[LAK on r2SCAN geometries] amorphous InGaZnO4 generated with a cooling rate of 270 K/ps, Ga atom (bonded to 5 O; 3.90 Å from the defect) at interstitial H (charge +1; as a hydroxyl; nearest metals Zn at 2.2 Å, Ga at 2.4 Å, Zn at 2.6 Å, Zn at 2.7 Å and In at 2.7 Å) (remark: such values missed their lab check; a learned potential made the glass): quadrupole coupling C_Q of ⁷¹Ga = -17.7 MHz